Relaxed structures from a DFT study of Pt(CH2CHCH2)2 adsorbed on Si-terminated PtSi(011) (axes b < a < c) precovered with 2.5 H per nm²

They can include metastable forms and reference structures, such as a clean host or a free molecule. Learned potentials proposed many of the starting structures, and made any amorphous part.

A slab (C6H14Pt49Si48), relaxed in rev-vdW-DF2 with the first 48 atoms held:
117
Lattice="13.2958 0 0 -5.9615 11.8844 0 0 0 25" pbc="T T F"
Si 6.135 1.099 6
Si 12.101 1.52 6
Si 1.321 4.07 6
Si 7.286 4.491 6
Si -3.494 7.041 6
Si 2.472 7.462 6
Si 4.988 10.012 6
Si -2.342 10.433 6
Pt 3.877 0.831 6.859
Pt 8.06 2.352 6.859
Pt -0.938 3.802 6.859
Pt 3.245 5.323 6.859
Pt 7.544 6.773 6.859
Pt -1.569 8.294 6.859
Pt 2.729 9.744 6.859
Pt 6.912 11.265 6.859
Pt 10.164 0.376 7.21
Pt 1.167 1.826 7.21
Pt 5.35 3.347 7.21
Pt 9.648 4.797 7.21
Pt 0.535 6.318 7.21
Pt 4.834 7.768 7.21
Pt -4.279 9.289 7.21
Pt 0.019 10.739 7.21
Si 7.906 0.108 8.069
Si 10.422 2.658 8.069
Si 3.091 3.079 8.069
Si 5.607 5.629 8.069
Si -1.723 6.051 8.069
Si 0.793 8.601 8.069
Si 6.758 9.022 8.069
Si -4.021 11.572 8.069
Si 4.608 0.151 9.099
Si 7.124 2.701 9.099
Si -0.206 3.122 9.099
Si 2.31 5.672 9.099
Si 8.275 6.093 9.099
Si -2.505 8.643 9.099
Si 3.461 9.065 9.099
Si 5.977 11.615 9.099
Pt 0.567 0.984 9.958
Pt 4.866 2.433 9.958
Pt 9.049 3.955 9.958
Pt 0.051 5.405 9.958
Pt 4.234 6.926 9.958
Pt 8.533 8.376 9.958
Pt -0.58 9.897 9.958
Pt 3.719 11.347 9.958
Pt 6.937 0.478 10.243
Pt 11.173 1.957 10.266
Pt 2.134 3.424 10.278
Pt 6.364 4.933 10.271
Pt -2.696 6.414 10.262
Pt 1.55 7.901 10.276
Pt 5.796 9.387 10.269
Pt -3.26 10.877 10.271
Si 8.926 1.652 11.073
Si -1.968 4.273 11.073
Si 4.125 4.596 11.104
Si 6.515 7.242 11.085
Si -0.691 7.579 11.08
Si 1.716 10.212 11.071
Si 7.796 10.563 11.084
Si 2.852 1.286 11.166
Si -0.47 1.218 12.257
Si 5.485 1.649 12.282
Si 8.018 4.188 12.303
Si 0.671 4.616 12.31
Si 3.205 7.153 12.301
Si 9.171 7.58 12.282
Si -1.578 10.134 12.272
Si 4.345 10.549 12.302
Pt 10.483 0.977 13.05
Pt -3.898 9.875 13.033
Pt 0.413 11.34 12.975
Pt 7.803 1.906 13.15
Pt 1.492 2.402 13.093
Pt 5.683 3.955 13.099
Pt 9.998 5.384 13.058
Pt 0.863 6.921 13.098
Pt -1.815 7.83 13.149
Pt 5.191 8.354 13.053
Pt 6.659 10.825 13.15
Pt -1.28 3.386 13.158
Pt 2.976 4.857 13.17
Pt 7.23 6.377 13.188
Pt 2.398 9.329 13.176
Pt 3.593 0.404 13.283
Si 1.252 0.131 14.128
Si 9.751 3.136 14.115
Si -1.048 5.685 14.114
Si 4.948 6.117 14.105
Si 7.459 8.696 14.091
Si 0.101 9.12 14.096
Si 2.636 11.643 14.1
Si 3.782 2.729 14.165
H -0.558 11.722 15.483
H 9.475 3.275 15.582
H -0.815 5.491 15.584
H 4.639 6.252 15.565
H 2.863 11.468 15.574
Pt -3.312 10.992 15.737
C -0.358 9.562 15.903
C 7.797 8.721 15.97
C -0.986 10.922 16.092
H 8.642 8.053 16.201
H 7.214 10.816 16.3
H 6.889 8.302 16.443
H -0.964 8.758 16.351
H 0.616 9.565 16.434
C 8.032 10.112 16.483
C -1.693 11.296 17.233
H 4.179 0.47 17.49
C -4.373 10.408 17.531
H -3.839 9.59 18.021
H -1.812 10.593 18.059
H -4.535 11.296 18.147

A slab (C6H14Pt49Si48), relaxed in rev-vdW-DF2 with the first 48 atoms held:
117
Lattice="13.2958 0 0 -5.9615 11.8844 0 0 0 25" pbc="T T F"
Si 6.135 1.099 6
Si 12.101 1.52 6
Si 1.321 4.07 6
Si 7.286 4.491 6
Si -3.494 7.041 6
Si 2.472 7.462 6
Si 4.988 10.012 6
Si -2.342 10.433 6
Pt 3.877 0.831 6.859
Pt 8.06 2.352 6.859
Pt -0.938 3.802 6.859
Pt 3.245 5.323 6.859
Pt 7.544 6.773 6.859
Pt -1.569 8.294 6.859
Pt 2.729 9.744 6.859
Pt 6.912 11.265 6.859
Pt 10.164 0.376 7.21
Pt 1.167 1.826 7.21
Pt 5.35 3.347 7.21
Pt 9.648 4.797 7.21
Pt 0.535 6.318 7.21
Pt 4.834 7.768 7.21
Pt -4.279 9.289 7.21
Pt 0.019 10.739 7.21
Si 7.906 0.108 8.069
Si 10.422 2.658 8.069
Si 3.091 3.079 8.069
Si 5.607 5.629 8.069
Si -1.723 6.051 8.069
Si 0.793 8.601 8.069
Si 6.758 9.022 8.069
Si -4.021 11.572 8.069
Si 4.608 0.151 9.099
Si 7.124 2.701 9.099
Si -0.206 3.122 9.099
Si 2.31 5.672 9.099
Si 8.275 6.093 9.099
Si -2.505 8.643 9.099
Si 3.461 9.065 9.099
Si 5.977 11.615 9.099
Pt 0.567 0.984 9.958
Pt 4.866 2.433 9.958
Pt 9.049 3.955 9.958
Pt 0.051 5.405 9.958
Pt 4.234 6.926 9.958
Pt 8.533 8.376 9.958
Pt -0.58 9.897 9.958
Pt 3.719 11.347 9.958
Pt 5.797 9.384 10.25
Pt 6.935 0.473 10.265
Pt 11.176 1.96 10.256
Pt 2.128 3.443 10.284
Pt 6.362 4.932 10.277
Pt -2.683 6.405 10.268
Pt 1.555 7.897 10.266
Pt -3.271 10.872 10.275
Si 2.852 1.295 11.097
Si 8.927 1.65 11.109
Si -1.972 4.26 11.1
Si 4.125 4.614 11.108
Si 6.517 7.244 11.079
Si -0.685 7.584 11.075
Si 1.701 10.212 11.076
Si 7.778 10.563 11.091
Si 9.223 7.536 12.247
Si -0.416 1.175 12.293
Si 5.516 1.632 12.312
Si 8.063 4.159 12.284
Si 0.733 4.581 12.31
Si 3.239 7.138 12.294
Si -1.578 10.103 12.301
Si 4.355 10.552 12.281
Pt 10.521 0.968 13.004
Pt 5.194 8.372 13.005
Pt 1.542 2.379 13.107
Pt 5.708 3.935 13.074
Pt 10.049 5.354 13.087
Pt 7.263 6.329 13.141
Pt 0.903 6.891 13.063
Pt -3.91 9.839 13.075
Pt 0.386 11.319 13.063
Pt 3.558 0.392 13.178
Pt 7.825 1.899 13.216
Pt -1.229 3.357 13.168
Pt 3.039 4.869 13.222
Pt -1.782 7.812 13.164
Pt 2.409 9.318 13.156
Pt 6.683 10.789 13.192
Si 7.526 8.566 14.038
Si 3.812 2.702 14.126
Si -0.985 5.671 14.113
Si 5.016 6.145 14.133
Si 0.158 9.057 14.116
Si 2.641 11.625 14.092
Si 1.29 0.097 14.164
Si 9.777 3.117 14.15
H 11.593 0.44 15.534
H 4.102 2.485 15.583
H -0.736 5.466 15.576
H -0.135 9.2 15.58
H 2.933 11.454 15.551
Pt 6.255 9.49 15.714
C 4.862 6.612 15.989
C 1.06 0.109 16.073
H 3.908 7.144 16.135
H 1.127 1.166 16.391
H 6.999 6.9 16.394
H -3.99 11.5 16.449
C 5.865 11.657 16.364
C 6.037 7.415 16.499
H 4.806 5.661 16.552
C 7.176 11.385 16.724
H 5.056 11.473 17.078
C 5.955 8.39 17.529
H 7.357 10.966 17.72
H 4.974 8.651 17.942
H 6.798 8.523 18.211

A slab (C6H14Pt49Si48), relaxed in rev-vdW-DF2 with the first 48 atoms held:
117
Lattice="13.2958 0 0 -5.9615 11.8844 0 0 0 25" pbc="T T F"
Si 6.135 1.099 6
Si 12.101 1.52 6
Si 1.321 4.07 6
Si 7.286 4.491 6
Si -3.494 7.041 6
Si 2.472 7.462 6
Si 4.988 10.012 6
Si -2.342 10.433 6
Pt 3.877 0.831 6.859
Pt 8.06 2.352 6.859
Pt -0.938 3.802 6.859
Pt 3.245 5.323 6.859
Pt 7.544 6.773 6.859
Pt -1.569 8.294 6.859
Pt 2.729 9.744 6.859
Pt 6.912 11.265 6.859
Pt 10.164 0.376 7.21
Pt 1.167 1.826 7.21
Pt 5.35 3.347 7.21
Pt 9.648 4.797 7.21
Pt 0.535 6.318 7.21
Pt 4.834 7.768 7.21
Pt -4.279 9.289 7.21
Pt 0.019 10.739 7.21
Si 7.906 0.108 8.069
Si 10.422 2.658 8.069
Si 3.091 3.079 8.069
Si 5.607 5.629 8.069
Si -1.723 6.051 8.069
Si 0.793 8.601 8.069
Si 6.758 9.022 8.069
Si -4.021 11.572 8.069
Si 4.608 0.151 9.099
Si 7.124 2.701 9.099
Si -0.206 3.122 9.099
Si 2.31 5.672 9.099
Si 8.275 6.093 9.099
Si -2.505 8.643 9.099
Si 3.461 9.065 9.099
Si 5.977 11.615 9.099
Pt 0.567 0.984 9.958
Pt 4.866 2.433 9.958
Pt 9.049 3.955 9.958
Pt 0.051 5.405 9.958
Pt 4.234 6.926 9.958
Pt 8.533 8.376 9.958
Pt -0.58 9.897 9.958
Pt 3.719 11.347 9.958
Pt 6.94 0.471 10.263
Pt 11.183 1.957 10.262
Pt 2.128 3.439 10.284
Pt 6.362 4.93 10.274
Pt -2.687 6.407 10.265
Pt 1.547 7.901 10.259
Pt 5.798 9.388 10.251
Pt -3.271 10.871 10.28
Si 2.85 1.295 11.092
Si 8.93 1.65 11.075
Si -1.951 4.263 11.083
Si 4.125 4.613 11.104
Si 6.518 7.245 11.082
Si -0.687 7.583 11.109
Si 1.68 10.209 11.095
Si 7.778 10.566 11.094
Si -0.433 1.176 12.293
Si 5.502 1.632 12.307
Si 8.052 4.162 12.296
Si 0.731 4.571 12.301
Si 3.254 7.136 12.293
Si 9.238 7.541 12.254
Si -1.566 10.102 12.29
Si 4.359 10.562 12.291
Pt 10.503 0.982 13.03
Pt 0.922 6.88 13.026
Pt 5.196 8.375 13.015
Pt 1.536 2.371 13.107
Pt 5.702 3.939 13.085
Pt 10.051 5.351 13.054
Pt 7.264 6.339 13.149
Pt -3.901 9.838 13.066
Pt 0.383 11.325 13.095
Pt 3.559 0.389 13.169
Pt 7.814 1.892 13.165
Pt -1.226 3.366 13.166
Pt 3.037 4.863 13.215
Pt -1.772 7.819 13.212
Pt 2.405 9.313 13.163
Pt 6.684 10.79 13.195
Si 7.536 8.578 14.042
Si 3.803 2.698 14.127
Si 9.786 3.12 14.112
Si -0.987 5.667 14.109
Si 5.014 6.141 14.136
Si 2.646 11.633 14.092
Si 1.293 0.097 14.164
Si 0.146 9.054 14.158
H 11.615 0.444 15.517
H 4.083 2.481 15.585
H 9.502 3.267 15.578
H -0.712 5.496 15.571
H 2.921 11.43 15.552
Pt 6.253 9.491 15.717
C 4.857 6.613 15.99
C 1.077 0.081 16.074
H 3.904 7.148 16.132
H 1.18 1.128 16.418
H 6.995 6.9 16.392
H -3.986 11.435 16.433
C 5.875 11.665 16.354
C 6.033 7.416 16.499
H 4.797 5.664 16.557
C 7.18 11.379 16.724
H 5.06 11.492 17.062
C 5.953 8.389 17.53
H 7.35 10.967 17.724
H 4.972 8.65 17.945
H 6.797 8.521 18.213

A slab (C6H14Pt49Si48), relaxed in rev-vdW-DF2 with the first 48 atoms held:
117
Lattice="13.2958 0 0 -5.9615 11.8844 0 0 0 25" pbc="T T F"
Si 6.135 1.099 6
Si 12.101 1.52 6
Si 1.321 4.07 6
Si 7.286 4.491 6
Si -3.494 7.041 6
Si 2.472 7.462 6
Si 4.988 10.012 6
Si -2.342 10.433 6
Pt 3.877 0.831 6.859
Pt 8.06 2.352 6.859
Pt -0.938 3.802 6.859
Pt 3.245 5.323 6.859
Pt 7.544 6.773 6.859
Pt -1.569 8.294 6.859
Pt 2.729 9.744 6.859
Pt 6.912 11.265 6.859
Pt 10.164 0.376 7.21
Pt 1.167 1.826 7.21
Pt 5.35 3.347 7.21
Pt 9.648 4.797 7.21
Pt 0.535 6.318 7.21
Pt 4.834 7.768 7.21
Pt -4.279 9.289 7.21
Pt 0.019 10.739 7.21
Si 7.906 0.108 8.069
Si 10.422 2.658 8.069
Si 3.091 3.079 8.069
Si 5.607 5.629 8.069
Si -1.723 6.051 8.069
Si 0.793 8.601 8.069
Si 6.758 9.022 8.069
Si -4.021 11.572 8.069
Si 4.608 0.151 9.099
Si 7.124 2.701 9.099
Si -0.206 3.122 9.099
Si 2.31 5.672 9.099
Si 8.275 6.093 9.099
Si -2.505 8.643 9.099
Si 3.461 9.065 9.099
Si 5.977 11.615 9.099
Pt 0.567 0.984 9.958
Pt 4.866 2.433 9.958
Pt 9.049 3.955 9.958
Pt 0.051 5.405 9.958
Pt 4.234 6.926 9.958
Pt 8.533 8.376 9.958
Pt -0.58 9.897 9.958
Pt 3.719 11.347 9.958
Pt 6.938 0.472 10.264
Pt 11.18 1.956 10.264
Pt 2.131 3.428 10.285
Pt 6.359 4.936 10.261
Pt -2.69 6.41 10.27
Pt 1.555 7.901 10.269
Pt 5.796 9.382 10.269
Pt -3.261 10.877 10.254
Si 2.858 1.288 11.131
Si 8.937 1.646 11.076
Si -1.957 4.265 11.08
Si 4.116 4.616 11.121
Si 6.497 7.237 11.113
Si -0.686 7.582 11.082
Si 1.711 10.21 11.074
Si 7.787 10.568 11.08
Si -0.433 1.212 12.272
Si 5.496 1.614 12.283
Si 8.049 4.166 12.3
Si 0.717 4.587 12.316
Si 3.241 7.136 12.292
Si 9.182 7.533 12.274
Si -1.569 10.11 12.282
Si 4.366 10.533 12.3
Pt 10.509 0.962 13.049
Pt 5.712 3.925 13.015
Pt -3.91 9.828 12.955
Pt 0.402 11.303 13.046
Pt 1.522 2.386 13.145
Pt 10.02 5.359 13.069
Pt 0.886 6.903 13.055
Pt 5.212 8.349 13.094
Pt 3.589 0.402 13.234
Pt 7.817 1.873 13.154
Pt -1.249 3.379 13.165
Pt 3.008 4.863 13.226
Pt 7.236 6.353 13.2
Pt -1.802 7.816 13.164
Pt 2.419 9.311 13.151
Pt 6.676 10.824 13.168
Si 3.805 2.719 14.139
Si 9.775 3.106 14.114
Si -1.01 5.677 14.112
Si 7.49 8.701 14.104
Si 0.136 9.074 14.111
Si 2.658 11.615 14.101
Si 1.246 0.125 14.158
Si 4.952 6.085 14.153
Pt -3.183 10.942 15.523
H 4.124 2.605 15.597
H 9.485 3.247 15.579
H -0.756 5.495 15.58
H 2.9 11.43 15.572
H 5.462 0.093 15.784
C 7.708 8.731 16.022
C -0.096 9.197 16.006
H -0.254 8.158 16.34
H 7.541 7.693 16.358
H 6.852 9.336 16.364
H 0.918 9.481 16.352
C -1.167 11.476 16.489
H -3.503 8.493 16.645
C -4.308 9.235 16.602
C -1.093 10.109 16.657
H 4.341 0.222 17.257
C -4.204 10.39 17.391
H -1.625 9.667 17.504
H -5.096 10.998 17.559
H -3.442 10.465 18.171
